Relaxed structures from a DFT study of the recoil ejection of SiF3 from the surface of a rearranged form of amorphous SiO2 with OH, then modified (added HF: 5.5 per nm²)

They can include metastable forms, forms that only their symmetry keeps from distorting, and reference structures, such as a clean host or a free molecule. Many lattices were held, and may come from another functional. Learned potentials proposed many of the starting structures, and made any amorphous part.

A slab (8 F, 20 H, 60 O and 29 Si atoms), relaxed in r2SCAN with the first 34 atoms held:
117
Lattice="12.0481 0 0 -0.1842 12.0409 0 0 0 25.6" pbc="T T F"
H 6.495 8.504 2
H 1.397 2.37 2.221
H 5.891 4.253 2.189
H 11.44 11.547 2.236
O 0.269 11.591 2.618
O 0.771 2.226 2.933
O 8.161 3.645 3.092
H 10.633 4.226 3.212
Si 6.606 3.958 3.436
Si 6.571 8.685 3.449
Si 0.771 0.764 3.654
O 7.192 10.182 3.744
H 2.94 4.14 3.884
Si 9.444 3.98 4.027
O 5.941 2.668 4.147
O 7.549 7.546 4.092
O 5.076 8.57 4.086
O 2.237 0.405 4.21
O 6.488 5.182 4.481
O 9.145 0.083 4.704
O 11.695 0.874 4.784
O 9.067 5.368 4.81
O 3.884 10.753 4.875
O 9.703 2.679 4.951
Si 7.654 6.183 4.968
Si 7.948 10.878 5
Si 3.326 0.06 5.347
Si 10.2 1.178 5.301
Si 4.285 9.267 5.312
O 8.806 9.659 5.647
O 2.968 8.441 5.835
O 6.863 11.426 6.101
O 5.329 9.28 6.562
O 2.308 11.819 6.685
Si 2.907 4.263 5.36
O 4.447 1.172 5.646
Si 5.317 2.526 5.637
O 2.806 5.84 5.67
O 4.309 3.74 5.973
O 1.706 3.453 6.123
O 7.385 6.419 6.549
O 6.516 2.606 6.708
Si 2.914 7.065 6.691
O 10.238 1.079 6.92
Si 9.168 9.547 7.238
Si 1.147 3.199 7.635
O 11.575 3.201 7.612
O 4.281 7.065 7.577
O 10.655 10.07 7.566
O 1.682 6.971 7.731
O 9.075 8.012 7.708
Si 7.011 11.538 7.712
O 8.889 3.171 7.895
Si 5.105 8.417 7.944
Si 10.275 2.312 7.987
Si 7.422 2.462 8.032
Si 7.779 7.077 7.963
O 8.087 10.394 8.119
Si 2.088 0.208 8.178
O 7.798 0.904 8.191
O 1.735 1.799 8.225
O 5.562 11.431 8.369
O 6.541 7.97 8.516
O 1.584 4.444 8.579
O 0.617 11.383 8.592
Si 11.449 10.41 8.933
Si 1.47 5.995 9.012
O 4.255 9.322 8.999
O 8.18 6.042 9.142
O 3.109 11.817 9.159
O 6.598 2.988 9.307
Si 4.427 10.905 9.387
O 10.437 1.762 9.496
O 0.03 6.375 9.642
O 11.908 9.032 9.642
O 10.49 11.193 9.987
O 2.615 6.274 10.121
Si 11.513 7.682 10.427
Si 10.726 0.643 10.608
Si 8.799 6.325 10.612
O 9.904 7.514 10.564
F 7.125 0.173 10.871
Si 6.501 2.938 10.925
O 4.862 11.041 10.916
F 0.134 0.923 11.173
F 4.838 7.104 11.206
H 7.797 10.724 11.213
F 5.945 4.361 11.347
O 9.457 5.026 11.288
H 8.834 9.553 11.31
H 8.925 4.19 11.416
O 5.497 1.816 11.478
Si 3.306 6.812 11.452
F 7.635 6.912 11.528
O 7.99 2.894 11.59
H 8.493 2.051 11.688
Si 5.685 0.219 11.842
O 9.667 0.777 11.825
O 8.288 10.151 11.84
O 0.119 7.782 11.917
O 2.693 8.2 12.019
H 1.698 8.211 12.075
H 9.064 11.991 12.131
H 10.854 5.15 12.487
H -0.061 6.963 12.472
F 3.193 5.687 12.558
H 6.362 8.031 12.696
F 4.327 0.192 12.843
H 7.084 9.411 12.798
O 11.576 5.502 13.048
H 3.554 9.256 13.014
H 0.206 4.818 13.111
F 6.415 11.801 13.1
O 6.39 8.842 13.228
H 5.22 9.379 13.422
H 4.098 10.73 13.399
O 4.171 9.758 13.614
